DFT results

With r2SCAN+rVV10, we obtain for the (211) surface of Zn3SbTe2 (Imm2) a surface energy γ of 0.5 J/m².
With r²SCAN, we obtain for a (10-14) slab of AcHfN<sub>2</sub> (R-3m) a surface energy γ of 0.9 J/m².